Calculated properties

| formula | symmetry | system | theory | volume per atom [A^3/atom] |
|---|---|---|---|---|
| TiSi3O8 | Immm | - | r2SCAN meta-GGA | 8 |
| hexagonal NbTaN2 | P-6m2 | - | RPBE | 11 |
| trigonal GeSiCSn | P3m1 | +0.8% (0001) biaxial strain | PET-MAD-S 1.6 (machine-learned potential) | 19 |
| In2PAs | P3m1 | - | DFT (PBE) | 28 |